Calculated properties

At the PBEsol on HSE06 geometries level, the complex formed by Si on the Hf site and Sc on the Hf site in monoclinic HfO2 (#14) (charge 0, spin 1/2, about C1 symmetry, nucleus: Hf with 7 O at 2.02 to 2.33 Å, 3.54 Å from the atom with the most spin) (remark: a lower, rearranged state exists) shows a Voronoi spin population of the atom of 0.001 electrons. According to PBEsol on HSE06 geometries, the complex formed by interstitial C and S on the C site in 4H-SiC (4H polytype, charge +1, spin 1/2, on the hexagonal site of C, about C1 symmetry, nucleus: Si with 4 C at 1.73 to 1.89 Å, 1.73 Å from the atom with the most spin) has a Voronoi spin population of the atom of 0.021 electrons.